According to HSE06@PBE, a free-standing 2D crystal of SnPbO2 (space group P21/m) (1-layer) has a calculated Eg of 3.40 eV.